Simulation summary

Sc4YN5 in I4/m was studied in PET-OMAD-S (machine-learned potential), where its modulus of rigidity (Hill average) equals 148.3 GPa, its VRH Young's modulus equals 353.2 GPa, its elastic stiffness c11 equals 392.0 GPa, its elastic stiffness c12 equals 90.85 GPa, its elastic stiffness c13 equals 89.71 GPa and its elastic stiffness c33 equals 388.9 GPa. FeRu2Al in R-3m was studied in MS2, where its N(E) within ~0.4 eV of E_F equals 0.611 states/eV per atom and its maximum atom-resolved spin moment equals 2.804 Bohr magnetons. Within vdW-DF2, triclinic MgGa₂Se₃Te in P1, No. 1 is found to have an E_f of -0.79 eV/atom. Within optB88-vdW, trigonal BaCaZn₂Ga₂ in P-3m1, No. 164 (remark: doubtful: it includes the strain energy of another functional's geometry) is found to have an E_f of -0.48 eV/atom. orthorhombic W₃Rh₅ in Amm2, No. 38 was studied in HSE06, where its E_f equals -0.25 eV/atom. trigonal FrRbAg₂Te₂ in P-3m1, No. 164 was studied in r2SCAN, where its softest optical mode frequency at q = 0 (negative if unstable) equals 35.34 cm⁻¹. Within LDA, Be2Nb in P6/mmm (remark: without LO-TO splitting) is found to have a highest phonon wavenumber at q = 0 (without LO–TO splitting) of 723 cm⁻¹. Within SevenNet-l3i5 (machine-learned potential), hexagonal Mo₂Ru₃Ni in P-6m2, No. 187 (remark: without LO-TO splitting) is found to have a highest phonon wavenumber at q = 0 (without LO–TO splitting) of 235 cm⁻¹.